DFT results

With PBE, we obtain for wurtzite magnesium selenide (space group P6_3mc) a theoretical bandgap energy of 2.55 eV. Experiment gives MgSe (zincblende, F-43m) a band gap of 4.0 eV.
Calculations on Ni2RuCuAl2 (space group P-4m2) with TPSS yield a density of states N(E) averaged over approximately EF ± 0.2 eV of 0.820 states/eV per atom.
With PBEsol, we obtain for MgCd2HgTe4 (space group Pm) a formation enthalpy of -0.42 eV per atom.
Calculations on MgCd2HgSe4 (space group Pmm2) (ε = +3% along [010], all other strain components zero) with MACE-MPA-0 (machine-learned potential) yield an E_strained − E_unstrained of 5.035 meV per atom and a uniaxial stress (+ tensile, − compressive) of 1.783 GPa.